HSE06 on r²SCAN+rVV10 geometries gives tetragonal P42/nmc Hf0.5Zr0.5O2 with Al substituting 12.5% of the cation sites and F substituting 6.25% of the anion sites (zero pressure, one Hf14Zr14Al4O60F4 SQS) (remark: the same calculation in r2SCAN+rVV10 missed its lab check; a more distorted form of the stress-free polar phase is lower; the tetragonal cell is distorted, and is tetragonal only on average) an energy difference from the polar Pca2_1 phase, E − E(Pca2_1) of -22.2 meV per formula unit. GGA-PBEsol gives ZrO2:Gd,Ti (P21/c monoclinic), Gd on 6.25% and Ti on 3.12% of cation sites, compensating vacancies on 1.56% of O sites (zero pressure, one Zr29Gd2TiO63 SQS) (remark: not checked against measurements) an energy difference from the polar Pca2_1 phase, E − E(Pca2_1) of -46.2 meV per formula unit. LDA gives monoclinic (P21/c) Hf0.5Zr0.5O2 where Al occupies 3.12% of the cation sites and F occupies 1.56% of the anion sites (zero pressure, one Zr16Hf15AlO63F SQS) (remark: not checked against measurements) an energy difference from the polar Pca2_1 phase, E − E(Pca2_1) of -42.6 meV per formula unit. HSE06 on r²SCAN+rVV10 geometries gives antipolar orthorhombic (Pbca) Hf0.5Zr0.5O2 with Ge on 3.12% of the cation sites and uncompensated vacancies on 1.56% of the O sites (stress-free, one quasi-random Zr16Hf15GeO63 cell) (remark: not checked against measurements) an energy difference from the polar Pca2_1 phase, E − E(Pca2_1) of -2.8 meV per formula unit. HSE06 on r²SCAN+rVV10 geometries gives ZrO2 with the monoclinic P21/c structure, Fe acceptors on 6.25% of the cation sublattice, O-site vacancies (1.56%) providing charge compensation (zero pressure, one Zr30Fe2O63 SQS) (remark: not checked against measurements) an energy difference from the polar Pca2_1 phase, E − E(Pca2_1) of -65.8 meV per formula unit. LDA gives (Lu, Ta):ZrO2, antipolar orthorhombic Pbca, Lu/(all cations) = 6.25%, Ta/(all cations) = 6.25% (zero pressure, one Zr28Lu2Ta2O64 SQS) (remark: not checked against measurements) an energy difference from the polar Pca2_1 phase, E − E(Pca2_1) of -13.7 meV per formula unit. GGA-PBEsol predicts that monoclinic (P21/c) HfO2 with La on 6.25% of the cation sites and W on 3.12% of the cation sites (stress-free, one quasi-random Hf29La2WO64 cell) (remark: not checked against measurements) has an energy difference from the polar Pca2_1 phase, E − E(Pca2_1) of -38.8 meV per formula unit. r²SCAN gives Hf0.5Zr0.5O2:La,Al (P21/c monoclinic), La on 3.12% and Al on 3.12% of cation sites, compensating vacancies on 1.56% of O sites (zero pressure, one Hf15Zr15LaAlO63 SQS) (remark: not checked against measurements) an energy difference from the polar Pca2_1 phase, E − E(Pca2_1) of -38.4 meV per formula unit. LDA predicts that antipolar orthorhombic ZrO2 (space group Pbca) in which yttrium and silicon substitute for 6.25% and 3.12% of the cations, respectively, and 1.56% of the oxygen sites are left empty to compensate (zero pressure, one Zr29Y2SiO63 SQS) (remark: not checked against measurements) has an energy difference from the polar Pca2_1 phase, E − E(Pca2_1) of -4.2 meV per formula unit. LDA predicts that La,Si-codoped t-Hf0.5Zr0.5O2 (P42/nmc) with 12.5% La and 6.25% Si on the cation sublattice and 3.12% of O sites vacant for charge compensation (zero pressure, one Hf13Zr13La4Si2O62 SQS) (remark: the same calculation in r2SCAN+rVV10 missed its lab check; the tetragonal cell is distorted, and is tetragonal only on average) has an energy difference from the polar Pca2_1 phase, E − E(Pca2_1) of -62.7 meV per formula unit. r²SCAN predicts that orthorhombic antipolar ZrO2 (space group No. 61, Pbca) containing magnesium on 6.25% of its cation sites and charge-balancing oxygen vacancies on 3.12% of its O sites (zero pressure, one Zr30Mg2O62 SQS) (remark: not checked against measurements) has an energy difference from the polar Pca2_1 phase, E − E(Pca2_1) of -5.4 meV per formula unit. LDA gives antipolar orthorhombic (Pbca) Hf0.5Zr0.5O2 with Sb on 6.25% of the cation sites and compensating vacancies on 1.56% of the O sites (stress-free, one quasi-random Hf15Zr15Sb2O63 cell) (remark: not checked against measurements) an energy difference from the polar Pca2_1 phase, E − E(Pca2_1) of -7.2 meV per formula unit.